Computed values

compound, space group, method, net spin moment [Bohr magnetons per atom]
Na2MnUN4, P2/m, r2SCAN, 0.00
Ti6CoGe2, P-62m, r2SCAN, 0.00
BaV(AsO4)2, C2/m, r2SCAN+U, 0.00
Rb2PuTe3, C2/m, r2SCAN+rVV10, 0.00
Y6RhBi2, P-62m, r2SCAN+rVV10, 0.38
Na5OsO6, C2/m, r2SCAN, 0.00
Cu3(TeO3)2I2, C2/m, r2SCAN+rVV10, 0.00
Ni5AlSi, P4/mmm, r2SCAN, 0.04
L21 TiMnRh2, -, r2SCAN, 1.23
Ni9CuSi2, P4/mmm, r2SCAN, 0.24
V2I3Br3, Pm, r2SCAN+U+rVV10, 0.00
EuAu2AlSi, P4/nmm, r2SCAN, 0.00
VFe5, P4/mmm, r2SCAN, 1.79
K4La3PuS8, R-3m, r2SCAN+rVV10, 0.31
V6GaGe, Pm-3, r2SCAN, 0.00
Li4CoH6, P4/mnc, r2SCAN, 0.00
In2NpI4Br2, C2/m, r2SCAN+rVV10, 0.33
Ag2CoCl4, I-42m, r2SCAN+U+rVV10, 0.43
NaCe5Te8, I-4, r2SCAN+rVV10, 0.07
RbFe2PdCl8, C2/m, r2SCAN+U+rVV10, 0.00
Pb2MnAlO2(BO3)2, P21/c, r2SCAN+U, 0.29
MnCrVO4, Imma, r2SCAN+U, 0.14
Y3IrSn2, Pnma, r2SCAN, 0.03
ZnMnF4, C2/c, r2SCAN+U, 0.00
Na2SrCoV2O8, P21/c, r2SCAN+U, 0.21
Cr3As, Pm-3n, r2SCAN, 0.00
Mg2ScUO6, R3, r2SCAN+U, 0.10
RbTlIrCl6, P312, r2SCAN+rVV10, 0.00
Ni5SbAs, P4/mmm, r2SCAN, 0.07
Mn2Ni9Zn, P4/mmm, r2SCAN, 1.00
NiRh14Al, P4/mmm, r2SCAN, 0.19
NbV2Sn, Ama2, r2SCAN, 0.25